Computed values

1. bulk CaF₂ crystal (space group Fm-3m), etch reaction CaF2(s) + 2 Hacac(g) → Ca(acac)2(g) + 2 HF(g): RPBE//r²SCAN+rVV10 (remark: only r2SCAN+rVV10 has a lab check's verdict) energy of the overall reaction per atom removed 2.32 eV
2. Al in place of one Ni atom 4.3 Å below the Al-terminated NiAl(100) surface: RPBE on rescaled rev-vdW-DF2 geometries (remark: the same calculation in rev-vdW-DF2 missed its lab check on pure metals; the clean slab may be magnetic) substitution energy ΔE_sub (Al source: solid Al, Ni sink: bulk ferromagnetic Ni) 1.64 eV
3. amorphous SiO₂ with 4.1×10¹⁴ OH/cm², (cyclopentadienyl)tris(dimethylamido)zirconium adsorbed, 1.45 nm² surface unit cell: rev-vdW-DF2//r²SCAN+rVV10 (remark: not checked against measurements; one patch of a glass that a learned potential made; the slab has a lower form) molecular adsorption energy (negative if bound) -1.22 eV
4. SiH₃N(C(CH₃)(NCH₃))(CH₃)* → Me-amd* + SiH₃* on the Ru/Si-terminated (110) surface of CsCl-type RuSi, Me-amd: N,N'-dimethylacetamidinate: harmonic transition-state theory on RPBE//rev-vdW-DF2 (remark: it probably has a faster way to split) log10 k_f(200 °C) in s⁻¹ 3.2, log10 k_f(300 °C) in s⁻¹ 4.8, log10 k_f(400 °C) in s⁻¹ 6.0, log10(k_rev/s⁻¹) at 300 °C, per site at unit coverages 3.8, log10 γ at 300 °C, γ = reaction probability per gas-surface collision -8.6
5. gaseous RuOI, name: iodooxoruthenium: ωB97M-V//ωB97X-D3(BJ) (remark: not checked against measurements; a ground state's spin is unsure; probably a little low, as the bonds to iodine come out too short) electron affinity at the fixed neutral geometry 2.25 eV
6. reaction COH* → OH* + C* on Sc/Si-terminated ScSi(010) (axes c < a < b): optB88-vdW//rev-vdW-DF2 (remark: the same calculation in rev-vdW-DF2 missed its lab check; the program warned about an electronic state; no saddle, as the path falls straight to the products) peak energy of the proposed reaction pathway with respect to the adsorbed reactant 0.01 eV
7. SiF₂CH₃ on Si-terminated RhSi(011) in the MnP structure, indexed with b < a < c: optB88-vdW//rev-vdW-DF2 (remark: the same calculation in rev-vdW-DF2 missed its lab check) reaction energy of formation from gaseous CH₄, SiH₄, HF and H₂ -3.39 eV
8. gaseous WO2(NH2)2, name: diamidodioxotungsten: ωB97X-D3(BJ) centre-to-ligand W–O distance 1.707 angstrom, centre-to-ligand W–N distance 1.948 angstrom, N–W–N interatomic angle 112 °, N–W–O angle 108 °, O–W–O interatomic angle 114 °
9. CoAl-on-CoAl(110) thermal ALD (Al/Co-terminated starting surface, Co₂(CO)₈ pulse then AlH(CH₃)₂ pulse), doses: 10 Pa for 2 s then 100 Pa for 10 s, with 5 s purges: a mean-field microkinetic model on RPBE//rev-vdW-DF2 (worse than guessing on published processes) (remark: this model missed its lab check; growth from the precursor alone may be false; the model has no sink for the precursor's carbon, so any that stays limits growth; unlimited, CVD-like growth from an endless supply of gas, off the film's composition, with solid C favoured) net growth per cycle of aluminum at a deposition temperature of 100 °C 0.00 atoms/nm², net growth per cycle of cobalt at a deposition temperature of 100 °C 1200 atoms/nm², net growth per cycle of aluminum at a deposition temperature of 200 °C 0.00 atoms/nm², net growth per cycle of cobalt at a deposition temperature of 200 °C 32000 atoms/nm²
10. SnO2 (P42/mnm) with Nb on 4.17% of the Sn sites (1.1×10²¹ cm⁻³), periodic array of neutral dopants, at the undoped r2SCAN lattice, no spin-orbit coupling: r2SCAN (remark: not checked against measurements; dopant states pin the Fermi level, so the carrier count is an estimate) band velocity relative to the undoped band's (corrected for the array's band folding, conduction band, at the level that 0.5 electrons per dopant would reach) 0.96, spectral weight kept by the unfolded band (conduction band, at the level that 0.5 electrons per dopant would reach) 95 %, share of the band on Nb (conduction band, at the level that 0.5 electrons per dopant would reach) 0.6 %, share of the band on the replaced atom before doping (conduction band, at the level that 0.5 electrons per dopant would reach) 2.3 %
11. amorphous In-Ga-O with In:Ga = 1:1, O atom (neighbours Ga at 1.85 Å (which has 4 O), Ga at 1.86 Å (3 O), In at 2.19 Å (5 O); 2.88 Å from the defect) at an O vacancy (charge +1; the missing O was bonded to 3 Ga; nearest metals Ga at 1.8 Å, Ga at 2.0 Å, Ga at 2.5 Å, In at 3.4 Å and Ga at 3.9 Å): LAK on r²SCAN geometries (remark: not checked against measurements; a learned potential made the glass; it may ionize in a larger cell; this form is never the stable one in HSE06) isotropic component of the ¹⁷O hyperfine tensor -91.0 MHz, ¹⁷O hyperfine principal value (smallest in magnitude) -83.0 MHz, intermediate-magnitude principal value of the ¹⁷O hyperfine tensor -83.0 MHz, principal value of A(¹⁷O) with the largest magnitude -107 MHz
12. Si(110) surface with each outermost Si atom capped by one H atom, O atom (in C2H5O2; bonded to C, and to Si of the surface) of reacted acetic acid (turned into C2H5O2 (with H from the slab, on Si)), coverage = 0.80/nm2: r²SCAN ΔSCF on r²SCAN+rVV10 geometries (remark: other products may be lower) O 1s XPS peak position on a binding-energy scale zeroed at the adsorbate-free surface's vacuum level and calibrated with one measured line 536.30 eV
13. OH- and NH-terminated β-Si₃N₄(0001) (6.0 OH/nm², 6.0 NH/nm²), reaction [C4H12NSi]* + Ru(tmm)(CO)3 → [C4H12NSi]Ru(tmm)(CO)2* + CO (Ru(tmm)(CO)3 = tricarbonyl(trimethylenemethane)ruthenium) at a full inhibitor layer of bis(dimethylamino)dimethylsilane (bound by SiMe2(NMe2)2 + H* → SiC4H12N* + C2H7N; 2.0 per nm²), supercell area 1.50 nm², p_gas = 10 Pa: transition-state theory on ωB97M-V//r²SCAN+rVV10 (remark: not checked against measurements; the slab has a lower form; with estimated vibrations) Arrhenius activation energy for desorption of the gaseous product at 250 °C 0.14 eV, log10 k in s⁻¹ for the product desorption step at 250 °C 12.8
14. gaseous TaCl4(OH), name: tetrachloro(hydroxo)tantalum: ωB97M-V//ωB97X-D3(BJ) tantalum 5d content of the orbital containing the added electron in the relaxed negative ion 68 %, chlorine 3p content of the orbital containing the added electron in the relaxed negative ion 24 %, excess-electron MO fraction outside the free atoms' occupied AO shells (optimized anion) 8 %, r.m.s. radius of the attached electron's orbital in the geometry-optimised anion 1.7 angstrom
15. tantalum mononitride (space group P6̄m2), WC-type, [21̄1̄0] tension under a constant hydrostatic pressure of 4 GPa, other stress components relaxed, stress and strain relative to the hydrostatic state: r2SCAN volume change at 15% tensile strain 8.5 %, volume change at 17.5% tensile strain 9.8 %, volume change at 20% tensile strain 11.0 %, volume change at 22.5% tensile strain 11.8 %, volume change at 25% tensile strain 12.2 %, volume change at 27.5% tensile strain 12.1 %
16. pristine Ru(0001), C atom (bonded to 3 H and C; one of 3 alike) of intact adsorbed tBuNH2, coverage = 0.99/nm2: PBEsol ΔSCF on r²SCAN+rVV10 geometries (remark: its lab check passed, but had no case like this) E_B(C 1s) (E_F = 0, calibrated to one experimental line) 284.52 eV
17. gas-phase EI fragmentation pathway CoO(OH)₂ + e⁻ → [CoO(OH)]⁺ + OH + 2e⁻: r²SCAN-D4//ωB97X-D3(BJ) (remark: not checked against measurements; a ground state's spin is unsure) thermochemical threshold at 0 K 13.11 eV
18. bare Mo(110), Mo(CO)6 adsorbed on a full inhibitor layer of hexanethiol (bound by HexSH → C6H13* + S* + ½ H2; 2.6 per nm²), 1.54 nm² cell: transition-state theory on rev-vdW-DF2//r²SCAN+rVV10 (remark: not checked against measurements; with estimated vibrations) Arrhenius E_a for molecular desorption at 250 °C 0.38 eV, base-10 logarithm of the rate constant for desorption of the intact molecule in s⁻¹ at 150 °C 11.9, base-10 logarithm of the rate constant for desorption of the intact molecule in s⁻¹ at 250 °C 12.8
19. short-circuited Ru(0001)/Hf₀.₅Zr₀.₅O₂(111)/Ru(0001) capacitor with a polar Pca2_1 film, single-domain ordered-alloy slab with 6 cation planes, hexagonal close-packed ruthenium strained to match it, abrupt contacts, P = 0 for cubic fluorite, oxygen excess of 1/2 per outermost cation at the top contact, P directed away from it: r²SCAN+rVV10 (remark: not checked against measurements) change in conduction band offset at the top electrode relative to the stoichiometric interface 0.51 eV
20. reaction RuO₂Br(g) + e⁻ → RuO₂⁺(g) + Br(g) + 2e⁻: r²SCAN-D4//ωB97X-D3(BJ) (remark: not checked against measurements) thermochemical threshold at 0 K 12.96 eV
21. the product complex of the gas-phase ligand exchange Cu(dmap)2 + SiH2Cl2 → Cu(dmap)Cl + SiH2ClOCH(CH2N(CH3)2)(CH3), doublet; dmap: 1-dimethylamino-2-propoxide: ωB97X-D3(BJ) relative entropy at 298 K and 1 bar (vs. separated reactants) -183.2 J/(mol K), Hirshfeld partial charge summed over the first reactant's atoms 0.31 e, spin density summed over the first reactant's atoms 0.94
22. F-43m phase of InP with Cd-for-In substitution at 6.25% of the In positions (doping level 1.2×10²¹ cm⁻³), periodic impurity array (q = 0), undoped r2SCAN+rVV10 latt. params., w/o SOC: TASK on r²SCAN geometries (remark: not checked against measurements) depth of the Fermi level below the VBM 0.259 eV, conduction band edge energy measured from the Fermi level 2.055 eV
23. an SnS-type monolayer of GeS, at +4% biaxial strain, in a form with the polar displacement turned along the zigzag axis, on the polar form's lattice: LDA (remark: not checked against measurements) E − E_polar 127.29 meV per 4-atom cell
24. MeSH adsorbed on W(110), with half a layer of O in threefold hollows (2×1), non-dissociative adsorption, θ = 0.88 nm⁻²: RPBE (remark: at best metastable, as a reacted form is lower in r2SCAN+rVV10) d_min(S_ads-W_surf) 2.49 angstrom
25. bare (110) face of RuAl, O atom (bonded to Al and 2 Ru of the surface) of reacted N2O (split into N2 (on Ru) and O (on Al and Ru)), coverage = 1.00/nm2: r²SCAN ΔSCF on r²SCAN+rVV10 geometries (remark: its lab check passed, but had no case like this; other products may be lower) E_B(O 1s) (E_F = 0, calibrated to one experimental line) 529.84 eV
26. third transition state in the aqueous cleavage of the W-O bond of WO2(OH)-OWO2OH (a cluster model of WO3) by F⁻, 3 further explicit waters, etchant at 1 mol/L, a path on which the metal first binds the new group; at this point: W-O breaks: B3LYP-D4/C-PCM W–O distance to the leaving group 3.249 angstrom, imaginary frequency (absolute value) 61 cm⁻¹
27. a-InGaZnO₄ with OH coverage of 6.9 nm⁻², O atom (in ClMoO2; bonded to Mo; accepting an H bond from O; one of 2 alike) of the adsorbed product of the step O-H* + MoO2Cl2 → O-MoO2Cl* + HCl, coverage = 0.86/nm2: HSE06 ΔSCF on r²SCAN+rVV10 geometries (remark: not checked against measurements; one small patch, and a learned potential made the glass; the surface is metastable, as it has a lower form; the product may have lower forms; less sure, as electrons probably drifted into a level that the hole pulls down) O 1s CLS vs. Mo-bonded O in gas-phase MoO₂Cl₂ -2.40 eV
28. a-InGaZnO (In:Ga:Zn = 3:1:1), Ga atom (bonded to 4 O at 1.80 to 1.90 Å), defect-free quenched configuration #3: r²SCAN with semicore states (remark: such values missed their lab check; a learned potential made the glass) ⁷¹Ga NMR quadrupolar coupling parameter C_Q -17.0 MHz
29. Cl substituting for Ir at the Σ3 (111)[11̄0] symmetric tilt grain boundary in IrAl with the CsCl structure, 1 solute atom per 0.62 nm²: r2SCAN (remark: not checked against measurements; the solute relaxes over 1 Å off that site) segregation energy at the most stable site, relative to a substitutional site in bulk IrAl (negative = favorable segregation) -2.96 eV
30. gas-phase dissociative ionization e⁻ + AlF3(thf) → AlF2(thf) + F⁺ + 2 e⁻, thf: tetrahydrofuran: B2GP-PLYP-D3(BJ)//ωB97X-D3(BJ) (remark: not checked against measurements) thermochemical threshold at 0 K 24.53 eV
31. BF(OH₂)⁻(g, loosely bound complex) → B(OH₂)(g) + F⁻(g): ωB97M-V//ωB97X-D3(BJ) (remark: not checked against measurements) fragmentation energy at 0 K 6.64 eV
32. 4H-silicon carbide, germanium–hydrogen defect pair (Ge_Si–Hᵢ), 4H polytype, charge 0, spin 1/2, on the quasi-cubic site of Si, about Cs symmetry, nucleus: Si with 4 C at 1.88 to 1.89 Å, 3.95 Å from the atom with the most spin: r²SCAN on HSE06 geometries (remark: this charge is never the stable one; the isotropic part lacks core polarization) ²⁹Si isotropic hyperfine coupling constant -28.3 MHz, axial component b of the ²⁹Si hyperfine tensor (A∥ = a + 2b) -3.85 MHz